First-principles data

We ran r2SCANh on ordered HgSn$_{0.5}$Si$_{0.5}$P$_2$ in I-4, no. 82 and found that its average volume per atom is 23.1 A^3/atom.
When a (0001) slab of hexagonal Y$_2$O$_2$S in P-3m1, no. 164 is calculated with DFT-r2SCAN, the surface formation energy is 1.07 J/m².
We ran r2SCAN+U on a (10-1) slab of ZnFeOF$_3$ in P2$_1$/m, no. 11 and found that its ionisation energy is 7.03 eV.
When KAsS$_2$ in R-3, no. 148 is calculated with r2SCAN+rVV10, the modulus of rigidity is 8 GPa and the Young's modulus E is 22 GPa.
We ran r2SCAN+rVV10 on ordered Sn$_{0.4}$Ge$_{0.6}$Te$_{0.6}$Se$_{0.2}$S$_{0.2}$ in R3m, no. 160 and found that its computed direct band gap is 0.54 eV.
When CaGa2O4 in Fd-3m (temperature: 300, carriers: electrons, doping: 19) is calculated with DFT-r2SCAN, the AMSET n-type PF_best/PF_worst at room temperature and the optimal doping for the best axis is 1.0, the peak n-type ZT at room temperature with an assumed lattice thermal conductivity is 0.10, the electron deformation potential is 5.8 eV, the electronic dielectric constant supplied to AMSET is 3.7, the ε$_s$ (AMSET input) is 11.4 and the effective POP energy is 73 meV.
We ran DFT-r2SCAN on Ni6GeSi in Fm-3m and found that its modulus of rigidity is 109 GPa and its Young's modulus E is 282 GPa.
When Ag$_2$ZnSiTe$_4$ in I-42m, no. 121 (temperature: 600, bands: hse06, carriers: holes, doping: 19) is calculated with AMSET without the carriers' screening of phonons (r2SCAN's bands fitted to HSE06's, with spin-orbit coupling), the μ$_h$ (AMSET, 600 K) is 55 cm²/(V s), the AMSET-calculated p-type mobility at 600 K along the axis with the second-highest mobility is 59 cm²/(V s), the Fröhlich scattering fraction for holes in the impurity-free crystal at 600 K is 94 %, the polar optical phonon scattering rate of holes in the pure crystal at 600 K is 56.9 per ps, the μ$_p$ from AMSET at 600 K and 10¹⁹ holes/cm³ is 40 cm²/(V s) and the hole conductivity σ$_p$ from AMSET (10¹⁹ holes/cm³, 600 K) is 64 S/cm.
When ordered In$_{0.75}$Ga$_{0.25}$Sb in P-43m, no. 215 is calculated with r2SCAN+rVV10, the modulus of rigidity is 25 GPa and the Young's modulus E is 63 GPa.
When Ag$_6$O$_8$(SO$_4$) in F-43m, no. 216 is calculated with DFT-r2SCAN, the ΔE$_f$ is -0.27 eV per atom.
When a (0001) slab of MgPtO$_3$ in R-3, no. 148 is calculated with DFT-r2SCAN, the ionisation energy is 5.85 eV.
We ran HSE06+D3 on HfS2 in P63/mmc and found that its ΔE$_f$ is -1.54 eV per atom.